First-principles data

Task: estimate the PBEsol result for BaNiC2O6 in R-3m (remark: not the ground state).
Answer: net magnetization 0.20 μ_B/atom

Task: estimate the PBEsol result for InCo2 in C2/m, monoclinic.
Answer: net magnetization 0.94 μ_B/atom

Q: What does HSE06+D3(BJ) give for C12H10CuN12 in P-1?
A: The net magnetization is 0.03 μ_B/atom.

Task: estimate the HSE06 result for CoCuAuNi2 in P4mm (-0.8% biaxial strain in the (001) plane) (remark: doubtful: the cell isn't fully relaxed).
Answer: net magnetization 0.83 μ_B/atom

Q: What does r2SCAN+rVV10 give for ReCl6 in P-31m, trigonal (ε_biax = +2% in the (0001) plane, all other strains zero)?
A: The net magnetization is 0.14 μ_B/atom.

Q: What does PBEsol give for Fe2Np in Fd-3m, cubic?
A: The net magnetization is 0.31 μ_B/atom.
When it is measured, the saturation moment per atom is 0.867 μB (cubic Laves phase (MgCu2 type), magnetization).

Task: estimate the BEEF-vdW result for Al4CoIr5 in P4/mmm, tetragonal.
Answer: net magnetization 0.29 μ_B/atom

Q: What does PBEsol give for Mn2AlAu in P4/mmm (on the lattice of Mn2AlZn)?
A: The net magnetization is 1.25 μ_B/atom.

Task: estimate the r²SCAN result for Ni12PtFeCo4 in P-1, triclinic (+1% uniaxial strain parallel to [100]).
Answer: net magnetization 1.08 μ_B/atom

Q: What does HSE06 give for UCs2Br6 in Fm-3m, cubic?
A: The net magnetization is 0.22 μ_B/atom.

Q: What does rVV10 give for Cu5Pt4Co3 in P3m1, trigonal?
A: The net magnetization is 0.47 μ_B/atom.

Q: What does rev-vdW-DF2 give for TaNb2MoCo8 in P3m1 (at 2.5 GPa)?
A: The net magnetization is 0.08 μ_B/atom.

Task: estimate the PBEsol result for Ni4Co15Fe in P4/mmm, tetragonal.
Answer: net magnetization 1.46 μ_B/atom

Task: estimate the GAM result for AlCoRu6 in Pm-3, cubic (remark: doubtful).
Answer: net magnetization 0.74 μ_B/atom

Q: What does LDA+SOC give for MnFe in Cmmm?
A: The net magnetization is 0.01 μ_B/atom.

Q: What does r2SCAN+SOC give for AlSnFe in I4mm, tetragonal?
A: The net magnetization is 0.33 μ_B/atom.